We ran r2SCAN+rVV10 on trigonal Mn2 Se6 Ti1 (space group P-3m1) (at 4 GPa) and found that its volumetric change is -8.588 %.